[PBEsol on r2SCAN geometries] Cu interstitial in a-Ta₂N, geometry-optimized from the largest cavities, site average (remark: the same calculation in r2SCAN missed its lab check; a learned potential made the glass; an estimate, as the glass settled further at some sites; single hops understate the barrier to diffusion): solution energy at the easiest hop's saddle (against bulk Cu) = 1.84 eV
[RPBE on r2SCAN geometries] Sn interstitial in a-Ni₅₅W₄₅, geometry-optimized from the largest cavities, site average (remark: not checked against measurements; a learned potential made the glass; other atoms move most in some hops): solution energy at the easiest hop's saddle (against bulk Sn) = 2.54 eV
[PBEsol on r2SCAN geometries] Zn interstitial in a-NbN, geometry-optimized from the largest cavities, site average (remark: the same calculation in r2SCAN missed its lab check; a learned potential made the glass; other atoms move most in some hops; an estimate, as the glass settled further at some sites; single hops understate the barrier to diffusion): solution energy at the easiest hop's saddle (against bulk Zn) = 2.46 eV
[r²SCAN] In interstitial in a-W₄N, geometry-optimized from the largest cavities, site average (remark: this method missed its lab check; a learned potential made the glass; a lower path may be missing; other atoms move most in some hops; an estimate, as the glass settled further at some sites; single hops understate the barrier to diffusion): solution energy at the easiest hop's saddle (against bulk In) = 4.42 eV
[r²SCAN] an extra Ag atom in amorphous TaN, relaxed from the largest voids, mean over sites (remark: this method missed its lab check; a learned potential made the glass; the glass settled further at some sites; an estimate, as the glass settled further at some sites; single hops understate the barrier to diffusion): solution energy at the easiest hop's saddle (against bulk Ag) = 4.67 eV